Simulation summary

[HSE06 on r2SCAN geometries] amorphous In-Ga-Zn-O (In:Ga:Zn = 10:1:1), hydroxyl's H at interstitial H (charge -1; with two electrons trapped on metals) (remark: such values missed their lab check, which had only other elements; a learned potential made the glass; most sites may ionize in a larger cell; some sites aren't minima in HSE06; most sites include a lasting rearrangement of the glass; most sites are probably less stable than at charge +1): mean abs(C_Q) for ²H over 30 sites = 0.245 MHz, ²H C_Q magnitude (min. of 30 sites) = 0.155 MHz, upper end of the range of ²H C_Q magnitudes at 30 sites = 0.293 MHz, ²H NQCC (C_Q) magnitude scatter (1σ, N = 30 sites) = 0.036 MHz, average of abs(C_Q) for hydrogen-2 over the 7 sites where the O it is bound to is bonded to 2 In = 0.227 MHz, arithmetic mean of the ²H C_Q magnitudes at the 3 sites where the O carrying the H is bound to 2 In and 1 Ga = 0.232 MHz
[LAK on r2SCAN geometries] amorphous In-Ga-Zn-O (In:Ga:Zn = 5:1:3), H on metal at an O vacancy holding two H (charge +2) (remark: such values missed their lab check, which had only other elements; a learned potential made the glass; some sites include a lasting rearrangement of the glass): mean abs(C_Q) for ²H over 6 sites = 0.054 MHz, ²H C_Q magnitude (min. of 6 sites) = 0.046 MHz, upper end of the range of ²H C_Q magnitudes at 6 sites = 0.066 MHz, ²H NQCC (C_Q) magnitude scatter (1σ, N = 6 sites) = 0.009 MHz
[HSE06 on r2SCAN geometries] a-GaZnO (Ga:Zn = 5:1), H on metal at an O vacancy holding two H (charge +2) (remark: such values missed their lab check, which had only other elements; a learned potential made the glass): mean abs(C_Q) for ²H over 8 sites = 0.086 MHz, ²H C_Q magnitude (min. of 8 sites) = 0.068 MHz, upper end of the range of ²H C_Q magnitudes at 8 sites = 0.108 MHz, ²H NQCC (C_Q) magnitude scatter (1σ, N = 8 sites) = 0.014 MHz
[HSE06 on r2SCAN geometries] amorphous In-Ga-Zn oxide (In:Ga:Zn = 2:1:1), H on metal at an O vacancy holding one H (charge +1) (remark: such values missed their lab check, which had only other elements; a learned potential made the glass; some sites include a lasting rearrangement of the glass): mean abs(C_Q) for ²H over 24 sites = 0.053 MHz, ²H C_Q magnitude (min. of 24 sites) = 0.022 MHz, upper end of the range of ²H C_Q magnitudes at 24 sites = 0.087 MHz, ²H NQCC (C_Q) magnitude scatter (1σ, N = 24 sites) = 0.018 MHz, mean magnitude of the nuclear quadrupole coupling constant C_Q of ²H over the 4 sites bonded to 2 In = 0.049 MHz
[HSE06 on r2SCAN geometries] amorphous In-Ga-Zn-O (In:Ga:Zn = 1:2:1), hydroxyl's H at interstitial H (charge +1) (remark: such values missed their lab check, which had only other elements; a learned potential made the glass; some sites include a lasting rearrangement of the glass): mean abs(C_Q) for ²H over 32 sites = 0.245 MHz, ²H C_Q magnitude (min. of 32 sites) = 0.159 MHz, upper end of the range of ²H C_Q magnitudes at 32 sites = 0.311 MHz, ²H NQCC (C_Q) magnitude scatter (1σ, N = 32 sites) = 0.042 MHz, average of abs(C_Q) for hydrogen-2 over the 8 sites where the O it is bound to is bonded to 2 Ga = 0.246 MHz, arithmetic mean of the ²H C_Q magnitudes at the 5 sites where the O carrying the H is bound to 1 Ga and 1 Zn = 0.242 MHz
[HSE06 on r2SCAN geometries] a-InGaO (In:Ga = 1:1), H on metal at interstitial H (charge -1) (remark: such values missed their lab check, which had only other elements; a learned potential made the glass; some sites include a lasting rearrangement of the glass; most sites probably have a lower form): mean magnitude of the nuclear quadrupole coupling constant C_Q of ²H over the 7 sites bonded to 2 In = 0.060 MHz, mean abs(C_Q) of ²H over 14 sites coordinated by 1 In and 1 Ga = 0.082 MHz
[HSE06 on r2SCAN geometries] amorphous In-Ga-Zn oxide (In:Ga:Zn = 5:1:6), H on metal at an O vacancy holding two H (charge +2) (remark: such values missed their lab check, which had only other elements; a learned potential made the glass; some sites include a lasting rearrangement of the glass): mean abs(C_Q) for ²H over 7 sites = 0.064 MHz, ²H C_Q magnitude (min. of 7 sites) = 0.042 MHz, upper end of the range of ²H C_Q magnitudes at 7 sites = 0.088 MHz, ²H NQCC (C_Q) magnitude scatter (1σ, N = 7 sites) = 0.015 MHz
[HSE06 on r2SCAN geometries] amorphous In-Ga-Zn-O (In:Ga:Zn = 2:1:2), H on metal at interstitial H (charge -1) (remark: such values missed their lab check, which had only other elements; a learned potential made the glass; some sites aren't minima in HSE06; some sites include a lasting rearrangement of the glass; most sites probably have a lower form): mean abs(C_Q) for ²H over 28 sites = 0.058 MHz, ²H C_Q magnitude (min. of 28 sites) = 0.037 MHz, upper end of the range of ²H C_Q magnitudes at 28 sites = 0.087 MHz, ²H NQCC (C_Q) magnitude scatter (1σ, N = 28 sites) = 0.015 MHz, mean magnitude of the nuclear quadrupole coupling constant C_Q of ²H over the 3 sites bonded to 2 Ga = 0.070 MHz, mean magnitude of the nuclear quadrupole coupling constant C_Q of ²H over the 5 sites bonded to 2 In = 0.047 MHz
[LAK on r2SCAN geometries] amorphous In-Ga-Zn-O (In:Ga:Zn = 3:2:1), H on metal at an O vacancy holding two H (charge 0) (remark: such values missed their lab check, which had only other elements; a learned potential made the glass; some sites include a lasting rearrangement of the glass): mean abs(C_Q) for ²H over 16 sites = 0.074 MHz, ²H C_Q magnitude (min. of 16 sites) = 0.049 MHz, upper end of the range of ²H C_Q magnitudes at 16 sites = 0.111 MHz, ²H NQCC (C_Q) magnitude scatter (1σ, N = 16 sites) = 0.015 MHz, mean abs(C_Q) of ²H over 3 sites coordinated by 1 Ga and 1 Zn = 0.084 MHz, mean abs(C_Q) of ²H over 6 sites coordinated by 1 In and 1 Ga = 0.069 MHz
[HSE06 on r2SCAN geometries] a-GaZnO (Ga:Zn = 2:1), H on metal at an O vacancy holding one H (charge -1; with two electrons trapped on metals) (remark: such values missed their lab check, which had only other elements; a learned potential made the glass; some sites may ionize in a larger cell; some sites include a lasting rearrangement of the glass): mean abs(C_Q) of ²H over 11 sites coordinated by 1 Ga and 1 Zn = 0.076 MHz
[LAK on r2SCAN geometries] a-InZnO (In:Zn = 1:5), H on metal at an O vacancy holding one H (charge +1) (remark: such values missed their lab check, which had only other elements; a learned potential made the glass; some sites include a lasting rearrangement of the glass): mean abs(C_Q) for ²H over 19 sites = 0.050 MHz, ²H C_Q magnitude (min. of 19 sites) = 0.028 MHz, upper end of the range of ²H C_Q magnitudes at 19 sites = 0.067 MHz, ²H NQCC (C_Q) magnitude scatter (1σ, N = 19 sites) = 0.011 MHz, mean abs(C_Q) of ²H over 7 sites coordinated by 1 In and 1 Zn = 0.048 MHz, mean magnitude of the nuclear quadrupole coupling constant C_Q of ²H over the 7 sites bonded to 2 Zn = 0.056 MHz
[HSE06 on r2SCAN geometries] amorphous Ga2O3, hydroxyl's H at an O vacancy holding two H (charge +2) (remark: such values missed their lab check, which had only other elements; a learned potential made the glass): mean abs(C_Q) for ²H over 8 sites = 0.205 MHz, ²H C_Q magnitude (min. of 8 sites) = 0.126 MHz, upper end of the range of ²H C_Q magnitudes at 8 sites = 0.263 MHz, ²H NQCC (C_Q) magnitude scatter (1σ, N = 8 sites) = 0.050 MHz
[LAK on r2SCAN geometries] a-InZnO (In:Zn = 1:2), hydroxyl's H at an O vacancy holding two H (charge +2) (remark: such values missed their lab check, which had only other elements; a learned potential made the glass): mean abs(C_Q) for ²H over 7 sites = 0.240 MHz, ²H C_Q magnitude (min. of 7 sites) = 0.185 MHz, upper end of the range of ²H C_Q magnitudes at 7 sites = 0.297 MHz, ²H NQCC (C_Q) magnitude scatter (1σ, N = 7 sites) = 0.044 MHz
[LAK on r2SCAN geometries] a-InGaO (In:Ga = 1:2), H on metal at an O vacancy holding one H (charge -1; with two electrons trapped on metals) (remark: such values missed their lab check, which had only other elements; a learned potential made the glass; some sites may ionize in a larger cell; some sites aren't minima in HSE06; some sites include a lasting rearrangement of the glass; most sites are probably less stable than at charge +1): mean magnitude of the nuclear quadrupole coupling constant C_Q of ²H over the 3 sites bonded to 2 In = 0.059 MHz, mean abs(C_Q) of ²H over 7 sites coordinated by 1 In and 1 Ga = 0.071 MHz